Simulation summary

PET-OMat-S (machine-learned potential) gives Ti2Co (space group I4/mmm) (+1.2% uniaxial strain along [110]) an energy relative to the unstrained cell of 0.931 meV/atom and a uniaxial stress, positive in tension of 1.760 GPa.

SCAN0 predicts that HfPbSe3 (space group Amm2) has an onset of strong absorption (10 per μm) of 3.075 eV, a reflectance at 589 nm of 27.62 %, a refractive index at 589 nm of 3.215, an extinction coefficient at 589 nm of 0.000, a refractive index at 193 nm of 1.928 and an extinction coefficient at 193 nm of 2.237.

HSE06+BSE gives SrZnF4 (space group I41/a) (+1.5% biaxial strain in the (100) plane, other dimensions held) a binding energy of the lowest direct exciton of 1.668 eV, an energy of the lowest bright exciton of 5.781 eV, an onset of strong absorption (10 per μm) of 5.647 eV, a reflectance at 589 nm of 4.155 % and a refractive index at 589 nm of 1.512. Experiment gives unstrained SrZnF4 (I41/a) a refractive index of 1.455 (at 589 nm).

r2SCAN predicts that Zn4Hg2Cd2SeS7 (space group Pm) (strained +1.5% in shear between [010] and [001]) has a hole mass (harmonic mean over directions) of 0.355 m_e, an energy relative to the unstrained cell of 0.278 meV/atom and a shear stress of 0.255 GPa.

PBEsol gives SnSc2Se2Te2 (space group P1) a volume of 27.2 Å³/atom.

rVV10 predicts that MoTiNbS6 (space group P3m1) (+2% biaxial strain in (0001), no Poisson relaxation) has an energy relative to the unstrained cell of 10.65 meV/atom and a mean in-plane stress, positive in tension of 4.254 GPa.

r2SCAN gives InSb2Se (space group P-1) a computed smallest direct gap of 0.931 eV.

PBEsol gives Ag4TiMg (space group Cmmm) (+1.5% [100] uniaxial strain) a density of states within about 0.2 eV of the Fermi level of 0.491 states/eV per atom, an energy relative to the unstrained cell of 2.042 meV/atom and a uniaxial stress, positive in tension of 2.454 GPa.

r²SCANh predicts that Be3Zn3S4Te2 (space group P3m1) (+1.5% biaxial strain in the (0001) plane, other dimensions held) has a computed band gap of 2.37 eV.

OFR2 gives TiHfSSe3 (space group Pm) (strained +4.5% in shear between [010] and [100]) a computed band gap of 0.00 eV.

MACE-MPA-0+D3(BJ) (machine-learned potential) predicts that ZnNaCsS2 (space group C2/c) has a formation energy of -1.12 eV/atom.

LDA predicts that TiZrTe4 (space group P2/m) (-2% [001] uniaxial strain) has a volume of 26.5 Å³/atom.

r2SCAN predicts that AlNiFe2C (space group P4/mmm) (remark: doubtful) has an elastic constant C44 of 76.63 GPa, an orbital moment of the most magnetic element of 0.030 μB, a Poisson's ratio (Hill average) of 0.306, a longitudinal speed of sound in a polycrystal of 6.704 km/s, a transverse speed of sound in a polycrystal of 3.543 km/s and an elastic Debye temperature of 533.9 K.

MS1 gives Lu2S3 (space group R-3m) ((0001)-plane biaxial strain: +2%) an electron effective mass of 0.64 m_e.

PBEsol gives RhPt5Ni4 (space group P4/mmm) a bulk modulus of 255 GPa.

HSE06 gives AlCu2Pt2 (space group R-3m) a density of states within about 0.2 eV of the Fermi level of 0.443 states/eV per atom.